When Si2GeN4 (space group Fd-3m) is calculated with DFT-PBEsol, the volume per atom is 9 Å3/atom.